DFT results

We ran r²SCAN on MnCoPd2Ni8 (P-1) (+1.6% biaxial strain in the (001) plane) (remark: doubtful: the run may have ended in a false, metastable or unconverged electronic or spin state) and found that its total magnetic moment per atom is 1.03 μ_B/atom.

We ran GGA-PBEsol on Np2Pt2Sn (#127) and found that its total magnetic moment per atom is 1.46 μ_B/atom.

When UCuSn (#194) (+3% biaxial strain in the (0001) plane, other dimensions held) is calculated with GGA-PBEsol, the total magnetic moment per atom is 0.89 μ_B/atom.

We ran GGA-PBEsol on TaFeNi2 (#123) and found that its total magnetic moment per atom is 0.20 μ_B/atom.

When SrCuMnGe2 (#5) is calculated with GGA-PBEsol (remark: not the ground state), the total magnetic moment per atom is 0.47 μ_B/atom.

We ran DFT-LDA on W2CoPt2Ni (P4mm) and found that its total magnetic moment per atom is 0.34 μ_B/atom.

When TaMoCo3Al3 (#25) is calculated with r²SCAN, the total magnetic moment per atom is 0.56 μ_B/atom.

We ran optB88-vdW on VPt3Se5Te3 (#156) and found that its total magnetic moment per atom is 0.13 μ_B/atom.

We ran r2SCAN+rVV10 on Fe4PtPdNi2 (Cmmm) (at 2.5 GPa) and found that its total magnetic moment per atom is 1.76 μ_B/atom.

We ran PBEsol+SOC on OsNiF6 (#148) and found that its total magnetic moment per atom is 0.45 μ_B/atom.

We ran r²SCAN on V2Ni12Si7 (#147) (on the lattice of Hf2Ni12Si7) and found that its total magnetic moment per atom is 0.28 μ_B/atom.

When D03 trimanganese silicide (-0.5% biaxial strain in the (001) plane) is calculated with GGA-PBEsol (remark: doubtful), the total magnetic moment per atom is 0.27 μ_B/atom.

We ran HSE on MnGeF6 (P-1) and found that its total magnetic moment per atom is 0.00 μ_B/atom.

When FeB-type MnB (Pnma) (-1.5% uniaxial strain along [010]) is calculated with optPBE-vdW, the total magnetic moment per atom is 0.87 μ_B/atom. Experimentally, unstrained MnB (Pnma) has a saturation moment per atom of 0.96 μB (0 K).

When PrRhNiSnSb (P4/nmm) is calculated with WC, the total magnetic moment per atom is 0.43 μ_B/atom.

When Rh4Au2Ni5 (#2) is calculated with rVV10, the total magnetic moment per atom is 0.33 μ_B/atom.

We ran DFT-LDA on 1T-vanadium(IV) telluride (+1.5% biaxial strain in the (0001) plane) and found that its total magnetic moment per atom is 0.06 μ_B/atom.

We ran HSE on Fe8Li3ZnGe4 (#139) (remark: doubtful: the cell isn't fully relaxed) and found that its total magnetic moment per atom is 1.53 μ_B/atom.

We ran rVV10 on Mo2Re2S3Te5 (#156) (at 0.5 GPa) and found that its total magnetic moment per atom is 0.02 μ_B/atom.

We ran DFT-LDA on Mn2PtNiN (#123) (at 10 GPa) and found that its total magnetic moment per atom is 1.23 μ_B/atom.

We ran DFT-LDA on CuNi (#51) (on the lattice of CuPt) and found that its total magnetic moment per atom is 0.16 μ_B/atom.

We ran GGA-PBEsol on Fe4CoNi2 (#42) and found that its total magnetic moment per atom is 1.82 μ_B/atom.

We ran GGA-PBEsol on MoFe4Au (#216) (-2% biaxial strain in the (001) plane) (remark: doubtful) and found that its total magnetic moment per atom is 1.00 μ_B/atom.

When Ti6Ga2C (#225) is calculated with BEEF-vdW, the total magnetic moment per atom is 0.23 μ_B/atom.